{"formula": "amorphous SiO2 with 4.1 OH per nm²", "case": "band of the Si-O stretch of OH bonded to Si (mixed with the motion of the slab's own bonds; the lower in wavenumber of 2 such; one mode per cell) at the reacting site before the step O-H* + SiPh(OMe)3 → O-SiPh(OMe)2* + MeOH, 1.5 nm² cell", "xc": "GGA-PBEsol", "remark": "not checked against measurements; one small patch, and a learned potential made the glass; less sure, as it couples to atoms that were held", "infrared intensity (per cell, field normal to the surface) [km/mol]": 6.9}
{"formula": "amorphous InGaZnO4", "case": "O atom (bonded to 3 In and 1 Zn; 3.43 Å from the defect) at an O vacancy (charge +2; the missing O was bonded to 3 In and 1 Zn; nearest metals In at 2.2 Å, Zn at 2.3 Å, In at 2.4 Å, In at 2.6 Å and Ga at 3.1 Å)", "xc": "LAK on r2SCAN geometries", "remark": "such values missed their lab check; a learned potential made the glass", "quadrupole coupling C_Q of ¹⁷O [MHz]": -3.47}
{"formula": "the reaction Ru(CH2CHCH2)2(cod)* + O* → Ru(CH2CHCH2)(CH2CCH2)(cod)* + OH* on Ru(0001)", "case": "cod: 1,5-cyclooctadiene", "xc": "harmonic transition-state theory on RPBE//rev-vdW-DF2", "remark": "a bond is so stretched that an adsorbate may be little more than its pieces", "log10 of the backward rate constant in s⁻¹ (300 °C, per site at unit coverages)": -0.6}